Task: estimate the HSE06 result for Cs2CuNbTe4 (space group C2).
Answer: computed band gap 1.6 eV

Task: estimate the r2SCAN result for Ti6Si2B (space group P-62m).
Answer: minimum eigenvalue of the electron-phonon resistivity tensor ρ_e-ph at 300 K 13.11 μΩ-cm, ratio of the resistivity along the least conductive direction to that along the most conductive 4.97, ρ_ph(77 K) from Ziman's formula with r2SCAN 2.31 μΩ-cm, r2SCAN relative temperature coefficient of the electron-phonon resistivity, d(ln ρ)/dT, at 300 K 0.414 % per K, Drude mean free time of electrons at 300 K from the r2SCAN functional 19.5 fs and r2SCAN plasma frequency 2.99 eV